In the lab, unstrained WC (P-6m2) shows a density of 15.63 g/cm³ (given as specific gravity). In the lab, unstrained WC (simple hexagonal, P-6m2) shows a = 2.906, c = 2.837 Å (298 K). At the r²SCAN level, hexagonal WC (P6̄m2, no. 187) (-1.5% biaxial strain in the (11-20) plane) shows a lattice constant a of 2.886 Å, a lattice constant c of 2.793 Å, a density of 15.95 g/cm³, a mean distance to the nearest neighbour of 2.173 Å, a shortest distance from C to its first shell of neighbours of 2.173 Å and a longest distance from C to its first shell of neighbours of 2.187 Å.
According to HSE, InAl₂NSb₂ (Cm, no. 8) has a density of states within about 0.2 eV of the Fermi level of 0.197 states/eV per atom.
At the HSE level, Rb₂VCl₃F (Immm, no. 71) (+2.4% uniaxial strain along [001]) (remark: not the ground state) shows a lowest optical phonon at the zone centre (negative if imaginary) of 47.73 cm⁻¹.
At the GGA-PBEsol level, MgLaCuZn (F4̄3m, no. 216) (on the lattice of MgScCuZn) shows a phonon-limited resistivity at 300 K of 21.5 μΩ cm.
According to CHGNet 0.3.0 (machine-learned potential), FeAlO₄ (P2₁/c, no. 14) (remark: not the ground state) has a shear modulus (Hill average) of 52.98 GPa, a Young's modulus (Hill average) of 140.3 GPa, a Poisson's ratio (Hill average) of 0.324, a longitudinal speed of sound in a polycrystal of 6.984 km/s, a transverse speed of sound in a polycrystal of 3.561 km/s and an elastic Debye temperature of 556.5 K.
At the r²SCAN level, Hg₄BiSb₇ (P3m1, no. 156) shows a density of states within about 0.4 eV of the Fermi level of 0.298 states/eV per atom, a highest zone-centre vibration of the computed cell of 150.3 cm⁻¹ and an energy of mixing from HgSb2 and HgBi2 in the P-3m1 structure of 0.373 meV/atom.
At the HISS level, At₂Cl (C2, no. 5) shows a computed smallest direct gap of 1.966 eV.
According to SOGGA, ordered Sn₀.₅Ge₀.₅ (Imm2, no. 44) has a volume of 28.2 Å³/atom.
According to r²SCAN, ordered MnFe₂Al₀.₅In₂.₅ (I4/mmm, no. 139) has a net moment of 1.42 μB/atom.
According to MS2, ordered Sn₀.₂₅Si₀.₂₅Ge₀.₅ (P3m1, no. 156) has a density of states within about 0.2 eV of the Fermi level of 0.040 states/eV per atom.
According to r²SCAN+rVV10, Nb₂RuCo (P4/mmm, no. 123) has a density of states within about 0.2 eV of the Fermi level of 1.159 states/eV per atom and a mean Fermi velocity of 4.198 10⁵ m/s.
At the GGA-PBEsol level, ordered Mo₀.₅W₀.₅Fe₃Si₂ (I4/mmm, no. 139) shows an energy of formation of -0.46 eV/atom.
Experimentally, CuInS2 (chalcopyrite, I-42d) at ambient pressure has a thermal conductivity of 0.037 W/(cm K). At the r²SCAN level, chalcopyrite CuInS₂ (at 4.5 GPa) shows a lowest optical phonon at the zone centre (negative if imaginary) of 68.55 cm⁻¹, a mean lattice thermal conductivity at 300 K of 10.28 W/(m K), a lattice thermal conductivity across the c axis at 300 K of 10.03 W/(m K), a lattice thermal conductivity along the c axis at 300 K of 10.77 W/(m K) and a mean lattice thermal conductivity at 300 K with a single isotope of each element of 10.34 W/(m K).
At the PET-OMAD-S (machine-learned potential) level, Y₂PdSi (Amm2, no. 38) shows a volume of 21.8 Å³/atom.
At the LDA level, Hf₄AlPb (I422, no. 97) shows a volume of 20.6 Å³/atom.
According to SevenNet-l3i5 (machine-learned potential), ScAgCd₂ (Fm3̄m, no. 225) (+1.6% biaxial strain in the (111) plane) has an energy relative to the unstrained cell of 3.509 meV/atom and a mean in-plane stress, positive in tension of 1.711 GPa.